DFT results

r²SCAN+SOC gives a neutral vacancy on the hydrogen sublattice (V<sub>H</sub>) in cubic plutonium dihydride in Fm-3m (24-atom cell) (remark: not the ground state) a density of states within about 0.4 eV of the Fermi energy of 0.985 states/eV per atom, a net spin magnetic moment per cell of 43.18 Bohr magnetons, a largest local magnetic moment (spin contribution) of 5.129 Bohr magnetons and a largest absolute orbital contribution to an atom's magnetic moment of 1.642 Bohr magnetons.
r²SCAN+rVV10 gives lutetium incorporated on the calcium sublattice (Lu<sub>Ca</sub>) in monoclinic CrCaF<sub>5</sub> in C2/c (1 in 4) (remark: doubtful: it includes the strain energy of another functional's geometry) a substitutional energy of -0.19 eV.
GGA-PBEsol predicts that CsNaPH in P3m1 has a calculated VBM–CBM gap of 1.20 eV.
GGA-PBEsol gives tetragonal ZrNiGeAs(100) surface in P4/nmm (3.7 Å film) a workfunction of 4.13 eV.
HSEsol predicts that cubic PdScLiGe(110) surface in F-43m (4.4 Å film) (remark: doubtful: it includes the strain energy of another functional's geometry) has a surface formation energy of 1.31 J/m².
r²SCAN+rVV10 gives rhombohedral ZnY<sub>8</sub>As<sub>3</sub>Te<sub>4</sub> in R-3m a density of states within about 0.4 eV of the Fermi energy of 0.383 states/eV per atom.
GGA-PBEsol predicts that a neutral Pd-on-Zr antisite (14-fold site) in Zr3Pd4P4 in Immm (33-atom cell) has a density of states within about 0.4 eV of the Fermi energy of 0.400 states/eV per atom.
HSE12s+SOC predicts that the (11-20) surface of CaAl2Si2-type BaMg2As2 in P-3m1 (13.4 Å film) has an electron affinity χ of 2.48 eV.
HSE12s predicts that a (101) thin film of AgEuSeF (about 11 Å thick, with Te for the outermost Se) has a largest local magnetic moment (spin contribution) of 6.896 Bohr magnetons.
HSE gives neutral antisite tellurium on the silver sublattice (Te<sub>Ag</sub>) in monoclinic Tl<sub>3</sub>AgTe<sub>2</sub> in P2<sub>1</sub>/c (24-atom cell, from the pure elements) (remark: doubtful: it includes the strain energy of another functional's geometry) a defect formation energy of 1.21 eV.
r²SCAN gives neutral antisite bismuth on the tellurium sublattice (Bi<sub>Te</sub>) in monoclinic BiLa<sub>4</sub>As<sub>2</sub>Te in P2/m (32-atom cell) an average outward displacement of the defect's nearest neighbors of -0.020 Å and a largest displacement magnitude among host-lattice atoms of 0.021 Å.
GGA-PBEsol predicts that monoclinic In<sub>4</sub>Au<sub>4</sub>Cu<sub>3</sub>Co in P2/m has a ΔE<sub>f</sub> of -0.04 eV per atom.
GGA-PBEsol predicts that a neutral vacancy on the selenium sublattice (v<sub>Se</sub>) (next to 1 Hf and 2 Ti) in a sheet of VTiHfSe<sub>6</sub> (27-atom cell) has a density of states within about 0.4 eV of the Fermi energy of 0.441 states/eV per atom, a spin polarisation near the Fermi level of 31.09 %, a net spin magnetic moment per cell of 4.734 Bohr magnetons and a largest local magnetic moment (spin contribution) of 1.275 Bohr magnetons.
HISS predicts that tetragonal Ru<sub>4</sub>NbY<sub>3</sub>(110) surface in P4/mmm (9.3 Å film) (remark: doubtful: it includes the strain energy of another functional's geometry) has a surface formation energy of 1.96 J/m².
HSE predicts that monoclinic SnAg<sub>4</sub>Pd(100) surface in C2/m (8.6 Å film) (remark: doubtful) has a workfunction of 4.19 eV.
optB88-vdW predicts that copper incorporated on the magnesium sublattice (Cu<sub>Mg</sub>) in tetragonal InAuMg<sub>2</sub> in P4/mmm (1 in 16) (remark: doubtful: it includes the strain energy of another functional's geometry) has a substitutional energy of 0.94 eV.
GGA-PBEsol predicts that hexagonal cobalt(0001) surface in P6/mmm (8.0 Å film) has a nearest-neighbor distance averaged over all atoms of 2.259 Å, a height difference between the highest and lowest nuclei in the film of 6.894 Å and a minimum nearest-neighbour distance of 2.253 Å.
r²SCAN+SOC gives Ta5W4Al in P4/mmm (remark: doubtful: it includes the strain energy of another functional's geometry) a ΔE<sub>f</sub> of -0.13 eV per atom.
optB88-vdW gives tetragonal Hf<sub>4</sub>Se(100) surface in I-42d (8.2 Å film) a density of states within about 0.2 eV of the Fermi energy of 1.178 states/eV per atom.
r²SCAN gives AlIn4P2Sb3 in Cm a mass per unit volume of 5.084 g/cm³, a nearest-neighbor distance averaged over all atoms of 2.596 Å, a unit-cell edge length a of 22.87 Å, a lattice parameter b of 4.369 Å, a unit cell dimension c of 6.201 Å and a conventional unit cell angle β of 105.6 deg.
GAM predicts that W in Pm-3n has a density of states within about 0.4 eV of the Fermi energy of 0.396 states/eV per atom.
GW (G0W0@r²SCAN) gives orthorhombic ZrKF<sub>5</sub> in Immm a calculated VBM–CBM gap of 10.76 eV.
AM05 predicts that tetragonal Al<sub>3</sub>Cu<sub>4</sub>W(110) surface in P4/mmm (9.7 Å film) (remark: doubtful: it includes the strain energy of another functional's geometry) has a surface formation energy of 1.68 J/m².
GGA-PBEsol predicts that a neutral vacancy on the titanium sublattice (V<sub>Ti</sub>) (site 3 of 4) in monoclinic Ti<sub>6</sub>Hf<sub>2</sub>C<sub>5</sub> in Cm (26-atom cell, from the pure elements) has a defect formation energy of 6.26 eV.
r²SCAN gives sodium incorporated on the rhodium sublattice (Na<sub>Rh</sub>) in tetragonal RhTi<sub>2</sub> in I4/mmm (1 in 9) a substitutional energy of 4.32 eV.
HSE predicts that monoclinic Sn<sub>2</sub>Pd<sub>3</sub>Au<sub>2</sub>(001) surface in C2/m (19.6 Å film) has a workfunction of 4.50 eV.
N12 predicts that tetragonal Nb<sub>2</sub>Ti<sub>2</sub>CN<sub>3</sub>(110) surface in P4mm (8.7 Å film) (remark: doubtful: it includes the strain energy of another functional's geometry) has a surface formation energy of 1.38 J/m².
vdW-DF-C09 gives triclinic Ag<sub>4</sub>Na<sub>2</sub>SrK<sub>5</sub>As<sub>4</sub> in P1 (far pair) (remark: doubtful: it includes the strain energy of another functional's geometry) a pairwise interaction energy ΔE<sub>int</sub> (positive = repulsive) of 0.067 eV.
MS-B86bl gives ruthenium(10-11) surface (10.2 Å film) a workfunction of 4.84 eV. Measurements on Ru (P63/mmc) find a work function of 4.6 eV (polycrystal).
r²SCAN gives Cd2TiO4 in P4322 a volume per atom of 13.1 Å^3/atom.
MACE-MPA-0 (machine-learned potential) predicts that cubic HgPd<sub>4</sub>La in F-43m has a ΔE<sub>f</sub> of -0.64 eV per atom.
HSE predicts that Sr2CaMgCl8 in Immm has a volume per atom of 29.4 Å^3/atom.